First-principles data

Compound & Space group & Theory & Result \\
\hline
C13H13N3O3 & No. 2 & r²SCAN + spin-orbit coupling & magnitude of the valence-band spin splitting 0.00 meV; VB spin-splitting coefficient α 0.00 eV Å; CB spin splitting 0.00 meV; spin-splitting parameter α of the conduction band 0.00 eV Å \\
TaVSe4 & C2/m & r²SCAN+rVV10 & single-crystal elastic constant C44 37.7 GPa; single-crystal elastic constant C55 22.0 GPa; single-crystal elastic constant C66 25.6 GPa; single-crystal elastic constant C15 -3.8 GPa; single-crystal elastic constant C25 -5.4 GPa; single-crystal elastic constant C35 -22.8 GPa \\